compound, symmetry, case, theory, result
orthorhombic Au2PbP2, Cmcm, -, PBEsol, DOS within ~0.4 eV of EF 0.314 states/eV per atom
(11-20)-oriented trigonal SnGe2Se2Te surface, P3m1, 4.2-Å-thick slab, HSE06@PBE, CBM depth below vacuum 3.74 eV